Computed values

intermetallic Sc3Co6ZnIn2 [C2/m, no. 12] by PBEsol → lowest optical phonon at the zone centre (negative if imaginary) 75.88 cm⁻¹
SeTe2Zn3 [Immm, no. 71] by PBEsol → bulk modulus 68 GPa
TiTaNbMo3 [Cmm2] by rev-vdW-DF2 → volume 16 Å³ per atom
intermetallic Ti2HfBi [P4/mmm, no. 123] by HSE06 → lowest optical phonon at the zone centre (negative if imaginary) 98.24 cm⁻¹
Sr4Ti3O10 [I4/mmm], +1% biaxial strain in the (001) plane by PET-OMAD-S (machine-learned potential) → volume 13 Å³ per atom
HgMgS3Te2Zn3 [Cm, no. 8] by HSE06 → theoretical smallest direct gap 1.523 eV
CN3Ta2V2 [Pm, no. 6] by MACE-MPA-0 (machine-learned potential) (remark: without LO-TO splitting) → highest zone-center phonon 571 cm⁻¹
rhodium arsenide Rh3As2 [P-3m1, no. 164] by r2SCAN → lowest optical phonon at the zone centre (negative if imaginary) 79.13 cm⁻¹